DFT-r2SCAN run on a-In–Ga–Zn–O with cation ratio In:Ga:Zn = 1:2:1, In atom (bonded to 6 O; 3.48 Å from the defect) at interstitial H (charge -1; as H on metal; nearest metals In at 1.8 Å, Ga at 2.2 Å, Ga at 2.7 Å, Zn at 3.1 Å and In at 3.1 Å) (remark: not checked against measurements; a learned potential made the glass; usually not the lowest form at this charge; without the cell's charged background, about 0.2 eV higher per unit of positive charge; with the core hole its sign may differ) finished: initial-state In 1s binding-energy shift (relative to its element's mean in the defect-free film) = 0.22 eV, initial-state In 1s binding-energy shift (relative to the same atom without the defect) = -0.03 eV
r2SCAN + one-dimensional multiphonon theory with HSE06 coupling run on monoclinic HfO2 (P21/c), S on O's site, on the O site with 3 Hf neighbours at a mean 2.08 Å, net spin 0 μB at charge 0 and 1 μB at charge -1 (remark: one charge would lose its carrier to a band; from an extrapolated curve; near or past the s-wave limit, so it only shows fast capture; such values missed their lab check badly, and real capture can be far faster) finished: direct multiphonon capture cross-section at 300 K (electron capture at charge 0) = 5.6e-17 cm²
a collision-limit estimate on PBE0-D3(BJ) run on gas-phase reaction Ni(PF3)2 → Ni(PF3) + PF3 (remark: not checked against measurements) finished: log10 of an upper bound on the high-pressure rate constant in s⁻¹ (200 °C) = -0.1, log10 of an upper bound on the high-pressure rate constant in s⁻¹ (300 °C) = 3.1, log10 of an upper bound on the high-pressure rate constant in s⁻¹ (400 °C) = 5.2
r2SCAN + T-matrix and Boltzmann transport run on alpha-Ga2O3 (R-3c), As on O's site, charge -1, no free-carrier scattering, 1e20 defects/cm³ (remark: this method missed its lab check on dopants that give free carriers; the defect's scattering is probably a little low) finished: lattice thermal conductivity at 300 K (perpendicular to c) = 11.1 W/(m K), lattice thermal conductivity at 300 K (along c) = 12.0 W/(m K)
harmonic transition-state theory on rev-vdW-DF2 run on O-transfer step from adsorbed OSiO to the Ir(211) surface, OSiO* → SiO* + O* (remark: this method missed its lab check on barriers) finished: log10 of the forward rate constant in s⁻¹ (200 °C) = -0.8, log10 of the forward rate constant in s⁻¹ (300 °C) = 1.6, log10 of the forward rate constant in s⁻¹ (400 °C) = 3.3, log10 of the backward rate constant in s⁻¹ (300 °C, per site at unit coverages) = -0.2
scalar-relativistic ωB97M-V run on single gas-phase pair of neutral Si and Mn atoms, lowest electronic state found, relative to the separate atoms (remark: not checked against measurements) finished: interaction energy (0.15 Å apart) = 11841.0 eV, interaction energy (0.2 Å apart) = 6776.9 eV, interaction energy (0.25 Å apart) = 4329.1 eV, interaction energy (0.3 Å apart) = 2871.6 eV, interaction energy (0.35 Å apart) = 1939.9 eV, interaction energy (0.4 Å apart) = 1355.0 eV
LAK on r2SCAN geometries run on 4H-SiC (space group P6₃mc) in which Ge replaces 2.08% of the C atoms (1.0×10²¹ cm⁻³), periodic array of neutral dopants, site beside 4 Si (quasi-cubic), at the undoped r2SCAN lattice, site symmetry 3m, no spin-orbit coupling (remark: the same calculation in HSE06 missed its lab check; another form is close in energy, and other methods may prefer it; other states lie between the host-like edges) finished: calculated change in the band gap on doping (between the host-like band edges) = -0.354 eV
r2SCAN+rVV10 run on CaTiO3 (perovskite, 8 f.u. cell, 5 Zr in place of Ti), one quasi-random cell, stress-free, space group P1 (remark: not checked against measurements) finished: effective coordination number of Ti = 5.4, largest displacement of Ti from its ideal site = 0.15 Å, mean bond length of Zr = 2.086 Å, shortest bond of Zr = 2.053 Å, effective coordination number of Zr = 6, largest displacement of Zr from its ideal site = 0.02 Å
harmonic transition-state theory on RPBE//rev-vdW-DF2 run on loss of one H atom from adsorbed Nb(CH3)2 to the surface, forming Nb(CH2)(CH3)* and H*, on Si-terminated NbSi2(10-12) (remark: a bond is so stretched that an adsorbate may be little more than its pieces) finished: log10 of the forward rate constant in s⁻¹ (200 °C) = 4.3, log10 of the forward rate constant in s⁻¹ (300 °C) = 5.8, log10 of the forward rate constant in s⁻¹ (400 °C) = 6.8
r2SCAN+rVV10//rev-vdW-DF2 run on dissociation of adsorbed HCOO into adsorbed CO2 and H on F-precovered Rh(111) (11.9 F atoms per nm²), 1.01 nm² cell (remark: the same calculation in rev-vdW-DF2 missed its lab check on clean surfaces' barriers; the barrier may be too high, as the path starts above the reactants' lowest state; the saddle is mainly another motion than the bond's breaking; the slab's lower magnetic state isn't used; it binds differently on the clean surface) finished: energy of the transition state less that on the clean surface, both relative to the gas = 1.50 eV
DFT-r2SCAN run on melt-quenched amorphous InGaZnO4 (quench rate 270 K/ps), In atom (bonded to 6 O; 3.47 Å from the defect) at interstitial H (charge -1; as a hydroxyl; nearest metals Ga at 2.2 Å, In at 2.6 Å, In at 2.6 Å, Zn at 2.9 Å and In at 3.4 Å) (remark: such values missed their lab check, which had only other elements; a learned potential made the glass; it may ionize in a larger cell; metals trap two of the electrons, and in HSE06 such forms are almost never as stable as charge +1; the sign means little, as η is near 1) finished: quadrupole coupling C_Q of ¹¹⁵In = 195 MHz, field-gradient asymmetry η = 0.99
r2SCAN molecular dynamics run on C (Fd-3m), recoiling C atom, bonded to 4 C, 184-atom cell at 0 K, kicked about 3° off [110], 37° from pointing at a bonded neighbour, on a line that passes 0.1 Å from the C atom 2.5 Å ahead finished: farthest excursion of the struck atom (after a recoil of 42.8 eV) = 3.22 Å, farthest excursion of the struck atom (after a recoil of 51.4 eV) = 3.50 Å, farthest excursion of the struck atom (after a recoil of 56.3 eV) = 3.58 Å, farthest excursion of the struck atom (after a recoil of 61.6 eV) = 4.16 Å
r2SCAN+rVV10 run on free-standing (001) slab of polar orthorhombic (Pca21) Hf0.5Zr0.5O2 with 6 cation layers, polar axis c, Hf and Zr in alternate planes, with 1 NH3 taken up on each face per 26 Å² cell, faces named by its polarization as cut (remark: not checked against measurements; the film left that phase as it relaxed, and what it became depends on the search; sensitive to the arrangement of H) finished: vacuum level at the polarization's positive face minus that at its negative face = 0.02 eV
ωB97M-V//ωB97X-D3(BJ) run on Cl⁻ + AlCl(NC4H8) dissociation channel of isolated AlCl2(NC4H8)⁻, ligand: pyrrolidino (remark: not checked against measurements) finished: dissociation energy at 0 K = 2.22 eV
ωB97M-V/SMD//B3LYP-D4 run on H2PO4⁻-mediated hydrolysis of the Si–O linkage in the SiO2 model compound SiF3-OSiH3 under aqueous conditions, 3 further explicit waters, etchant at 1 mol/L, associative path (remark: this method missed its lab check; in ωB97M-V/SMD it lies below a neighboring minimum, so is no barrier from that side) finished: Gibbs energy of the second transition state relative to the separated reactants (2 H transfers, 25 °C) = 1.5 kJ/mol, Gibbs energy of the third transition state relative to the separated reactants (H transfer, 25 °C) = 10.5 kJ/mol
CCSD(T)//ωB97X-D3(BJ) run on TiCl⁺ formation from gas-phase TiHCl (e⁻ + TiHCl → TiCl⁺ + H + 2e⁻) (remark: not checked against measurements) finished: thermochemical threshold energy at 0 K = 9.89 eV
HSE06 ΔSCF run on HfO2 with an interfacial layer of SiO2 on Si0.5Ge0.5(001) strained to match silicon, Si atom (bonded to 3 Si at 2.33 to 2.39 Å and 1 Ge at 2.40 Å; 1.7 Å into the Si0.5Ge0.5 from the Si0.5Ge0.5/SiO2 interface at the channel's lower face) in a stack (remark: atoms' shifts narrowly missed their lab check; one small model of the interface; the alloy is an ordered stand-in; the frozen core made Si's shifts 12% too large in test molecules) finished: core-level Si 2p binding-energy shift (relative to the mean line inside the Si0.5Ge0.5) = -0.12 eV
ωB97M-V//ωB97X-D3(BJ) run on the gas-phase dissociation SnH(CF3) → Sn(CF3) + H (remark: not checked against measurements) finished: bond dissociation energy at 0 K = 2.59 eV
r2SCAN+rVV10 run on α-cristobalite SiO2(101) surface with 4.9 Si-CH3 groups per nm², surface C atom (bonded to 3 H, and to O of the adsorbate; 1.4 Å above the adsorbate-free surface's top heavy atom) beside reacted O3 (turned into CH3O3 (with CH3 from the slab, on Si)), coverage 0.61 per nm² (remark: other products may be lower) finished: bond length C-H = 1.09 Å, bond length C-O (to the adsorbate) = 1.42 Å
harmonic transition-state theory on rev-vdW-DF2 run on dissociation step *COOH → *CO + *OH on the (100) facet of CoSi terminated by both Co and Si (remark: this method missed its lab check on barriers; the saddle is mainly another motion than the bond's breaking) finished: log10 of the forward rate constant in s⁻¹ (200 °C) = 7.1, log10 of the forward rate constant in s⁻¹ (300 °C) = 8.2, log10 of the forward rate constant in s⁻¹ (400 °C) = 9.0, log10 of the backward rate constant in s⁻¹ (300 °C, per site at unit coverages) = -3.3
HSE06 on r2SCAN geometries run on amorphous In2O3, In atom (bonded to 5 O; 3.79 Å from the defect) at interstitial H (charge -1; as H on metal; nearest metals In at 1.9 Å, In at 2.0 Å, In at 2.8 Å, In at 2.8 Å and In at 3.3 Å) (remark: such values missed their lab check, which had only other elements; a learned potential made the glass; usually not the lowest form at this charge) finished: quadrupole coupling C_Q of ¹¹⁵In = 167 MHz
DFT-PBEsol run on zinc blende Al0.75Sc0.25N with Zn on 18.8% of the cation sites and compensating vacancies on 6.25% of the N sites, stress-free, one quasi-random Al27Sc12Zn9N45 cell (remark: not checked against measurements) finished: energy relative to the wurtzite phase = 86.2 meV per formula unit
r2SCAN+rVV10//rev-vdW-DF2 run on Mo(CH3)Cl/Mo(321) (remark: the same calculation in rev-vdW-DF2 missed its lab check) finished: formation energy (against Mo(s), CH4(g), HCl(g) and H2(g)) = -1.99 eV
binary-encounter-Bethe (BEB) theory on Hartree-Fock orbitals with an ωB97M-V threshold run on gaseous Mo(CO)2(N2), name: dicarbonyl(dinitrogen)molybdenum (remark: not checked against measurements; Hartree-Fock's electronic state may differ from DFT's) finished: peak total electron-impact ionization cross section = 14.5 Å², electron energy at the peak of the ionization cross section = 82 eV
ωB97M-V//ωB97X-D3(BJ) run on the gas-phase dissociative electron attachment e⁻ + Pt(CO)2(CNMe) → Pt(CO)2 + CNMe⁻ (as loosely held pieces), CNMe: methyl isocyanide (remark: not checked against measurements) finished: thermochemical threshold energy at 0 K = 1.37 eV
rev-vdW-DF2//r2SCAN+rVV10 run on LaF3(0001), reaction La* + F* + SiI4(g) → LaI* + SiFI3(g) at a top La atom (originally bonded to 9 F), 1.33 nm² cell (remark: not checked against measurements) finished: reaction energy of the ligand's uptake = -0.55 eV
HSE06 on r2SCAN geometries run on a-In–Ga–Zn–O with cation ratio In:Ga:Zn = 1:3:2, In atom (with a share of the trapped electrons; neighbours O at 2.15, 2.22, 2.23 and 2.36 Å; nearest metal Zn at 2.52 Å; 2.73 Å from the defect) at an O vacancy holding one H (charge -1; as H on metal; the missing O was bonded to 1 In, 1 Ga and 2 Zn; nearest metals Ga at 1.5 Å, Zn at 1.9 Å, Zn at 2.6 Å, In at 2.7 Å and Ga at 3.6 Å) (remark: such values missed their lab check, which had only other elements; a learned potential made the glass; it may ionize in a larger cell; metals trap two of the electrons, and in HSE06 such forms are almost never as stable as charge +1) finished: quadrupole coupling C_Q of ¹¹⁵In = -292 MHz, field-gradient asymmetry η = 0.41
r2SCAN ΔSCF run on alpha-Al2O3, chlorine-on-oxygen substitution complexed with the oxygen self-interstitial (Cl_O–O_i), charge +1, atom: O with 1 O at 1.42 Å and 2 Al at 1.74 to 1.91 Å, part of the defect (remark: such values missed their lab check) finished: core-level O 1s binding-energy shift (relative to the perfect crystal) = 1.72 eV, initial-state part of the O 1s shift (relative to the perfect crystal) = 1.82 eV, final-state (screening) part of the O 1s shift (relative to the perfect crystal) = -0.10 eV
ωB97X-D3(BJ) run on gaseous Nb(NtBu)Cl⁺, doublet, cation of: (tert-butylimido)chloroniobium finished: zero-point energy = 3.500 eV
ωB97M-V//r2SCAN+rVV10 run on a-Si3N4 with an areal density of 4.3 per nm² for NH2 and 4.3 per nm² for NH, tricarbonyl(trimethylenemethane)ruthenium adsorbed on a full inhibitor layer of benzoic acid (bound by PhCOOH + NH2* → C7H5O2* + NH3; 4.3 per nm²), less one molecule per cell,, 1.16 nm² cell (remark: not checked against measurements; one patch of a glass that a learned potential made; the slab has a lower form) finished: molecular adsorption energy (negative if bound) = -0.65 eV
ωB97M-V/C-PCM//B3LYP-D4 run on HF-induced Si–O bond scission in Si(CH3)2(OH)–OH (low-k OSG cluster model) in water, 3 further explicit waters, etchant at 1 mol/L, associative path (remark: this method missed its lab check) finished: Gibbs energy barrier at 25 °C (largest rise from the reactants or any minimum reached first) = 96.5 kJ/mol, log10 of the Eyring rate per bond in s⁻¹ (25 °C, 1 mol/L of etchant) = -4.1
RPBE on rescaled rev-vdW-DF2 geometries run on inward diffusion of C at the Pd(111) surface, 1.7 C atoms/nm², from its most stable site on the surface to that up to 2.15 Å deep finished: overall barrier (without zero-point energy) = 0.19 eV